DFT results

According to r2SCAN+U, Nb$_{8}$Co$_{7}$CuLa$_{8}$Ca$_{8}$O$_{48}$ (P1, No. 1) has a calculated VBM–CBM gap of 0.91 eV. At the DFT (r2SCAN) level, the (11-20) surface of Na9ScMo6O24 (R-3) shows an IP of 7.04 eV. According to r2SCAN+rVV10, the (110) surface of RuNi$_{2}$La$_{4}$ (I$\bar{4}$2d, No. 122) (no spin) has a surface energy σ of 0.94 J m⁻². According to the study of a defect in DD-RSH-CAM (with r2SCAN+rVV10's lattice and size correction), Zn on In's site in BaIn2Te4 (Cccm) has a depth of the defect donor level below the conduction band edge (DD-RSH-CAM functional) of 1.38 eV, a defect acceptor ionization energy E$_{A}$ − E$_{V}$ from DD-RSH-CAM of 0.60 eV and a DD-RSH-CAM depth of the defect's deepest level from the nearer band edge of 0.60 eV. According to DFT (r2SCAN), the (111) surface of full-Heusler Ga$_{2}$RhLi has a molecular CH$_{4}$ adsorption energy (DFT, r2SCAN) of -0.12 eV. At the DFT-PBEsol level, dititanium nitride (Cmcm, No. 63) shows a shear modulus μ of 74 GPa and a Young modulus of 192 GPa. According to r2SCAN+rVV10, Bi$_{12}$Ni$_{4}$La (Im$\bar{3}$, No. 204) has a formation energy per atom of -0.13 eV/atom. According to r2SCAN+rVV10, the (10$\bar{1}$1) surface of dihafnium sulfide (P6$_{3}$/mmc, No. 194) has a surface energy σ of 2.16 J m⁻². According to DFT (r2SCAN), the (22$\bar{4}$3) surface of C40 tantalum disilicide (P6$_{2}$22, No. 180) has a surface energy σ of 2.23 J m⁻². At the DFT (r2SCAN) level, rock-salt KCl (Fm-3m) shows a bulk modulus B of 19 GPa. In experiments on it, the bulk modulus is 17.4 GPa (ultrasonic). At the r2SCAN fit to orders level, orthorhombic Mn$_{2}$GdO$_{5}$ (transition: Néel) shows a MFA antiferromagnetic transition temperature T_N by energy-mapping analysis of 139 K and a Curie-Weiss temperature from energy mapping of -51 K. At the r2SCAN with the RPA's correction level, a neutral Fe vacancy in ErFe2Si2 (I4/mmm) shows a Fe vacancy formation energy with RPA correction of 1.95 eV. According to DFT (r2SCAN), PdLaGe (P6$_{3}$/mmc, No. 194) has a net magnetization of 0.00 Bohr magnetons per atom. According to DFT (r2SCAN), the (321) surface of ReW$_{3}$ (Pm$\bar{3}$n, No. 223) has a surface energy σ of 3.70 J m⁻². According to DFT (r2SCAN), VTa (Cmmm, No. 65) (remark: 57% if the elements aren't told apart) has an area fraction of the dominant facet family in the Wulff shape of 34 %. At the DFT (r2SCAN) level, the (101) surface of Cu$_{7}$S$_{4}$ (Pnma, No. 62) shows an electron work function of 5.20 eV. At the derived from HSE06, and from the study of self-trapping (r2SCAN, with the carrier's self-interaction removed), with any spin-orbit correction level, SnZr$_{3}$O$_{8}$ (P$\bar{4}$3m, No. 215) shows a calculated bandgap with any SOC correction, minus the depth of the electron polaron level of 4.51 eV. At the r2SCAN+U+rVV10 level, TlFeMo2O8 (No. 62) shows a shear modulus μ of 28 GPa and a Young modulus of 61 GPa. According to HSEsol, Tl24SrZn7Cl40 (I-4m2) has a net magnetization of 0.00 Bohr magnetons per atom. At the r2SCAN+U level, Ga$_{4}$Mn$_{3}$LaO$_{12}$ (Im$\bar{3}$, No. 204) shows a calculated smallest direct gap of 2.99 eV. At the DFT (r2SCAN) level, the (11$\bar{2}$0) surface of PbPd$_{4}$Sb$_{3}$ (P$\bar{6}$m2, No. 187) shows an electron work function of 4.59 eV. According to DFT (r2SCAN), Zn2SeS (P-4m2) (no spin) has a mass per unit volume of 4.76 g/cm³ and a cohesion energy of 3.01 eV/atom. According to DFT (r2SCAN), KZnInSe3 (Cmcm) has a formation energy per atom of -0.97 eV/atom. At the r2SCAN+rVV10 level, GdK$_{3}$Br$_{6}$ (C2, No. 5) shows a bulk modulus B of 9 GPa.